Simulation summary

At the rVV10 level, AsSe2 [R-3m] shows a cell volume per atom of 24.0 Å^3/atom.
At the PET-OMat-S (machine-learned potential) level, Hf1 Mg1 Zn1 [P4/nmm] shows a Voigt–Reuss–Hill shear modulus of 37.50 GPa, a Hill-averaged Young's modulus of 94.70 GPa, a c11 of 108.1 GPa, a c12 of 35.11 GPa, a c13 of 57.36 GPa and a c33 of 83.36 GPa.
At the OFR2 level, La4 Pd1 Pt1 Zn2 [Pmm2] (on the lattice of La4PtNi2Pd) shows a density of states N(E) averaged over approximately E_F ± 0.2 eV of 0.984 states/eV per atom.
According to r2SCAN meta-GGA, rutile tantalum dioxide [P42/mnm] (+2.25% uniaxial strain along [100]) has a density of states N(E) averaged over approximately E_F ± 0.2 eV of 0.351 states/eV per atom, a total energy per atom referenced to zero strain of 3.302 meV per atom and a uniaxial stress σ (positive in tension) of 4.406 GPa.